Calculated properties

Zr2As (P4/nmm) / HSE06 / E_f: -1.01 eV/atom